Task: estimate the RPBE//rev-vdW-DF2 result for the reaction TiCpCl3(g) + 7/2 SiH2I2(g) → TiSi2(s) + 3/2 SiCl2(g) + 5/2 C2H2(g) + 7/2 H2(g) + 7 I(g) (remark: this method missed its lab check, putting depositions too far uphill).
Answer: reaction energy from total electronic energies 19.09 eV, thermodynamic driving force as ΔG of reaction at 200 °C, each gas at 1 bar 13.05 eV, thermodynamic driving force as ΔG of reaction at 300 °C, each gas at 1 bar 11.88 eV and thermodynamic driving force as ΔG of reaction at 400 °C, each gas at 1 bar 10.70 eV

Task: estimate the RPBE//rev-vdW-DF2 result for the reaction of WF6(g) with 2 (CH3)2NNH2(g) to give W(s), 2 CH3NCH2(g), N2(g) and 6 HF(g) (remark: this method missed its lab check, putting depositions too far uphill).
Answer: reaction energy from total electronic energies 2.90 eV, thermodynamic driving force as ΔG of reaction at 200 °C, each gas at 1 bar -1.77 eV, thermodynamic driving force as ΔG of reaction at 300 °C, each gas at 1 bar -2.65 eV and thermodynamic driving force as ΔG of reaction at 400 °C, each gas at 1 bar -3.54 eV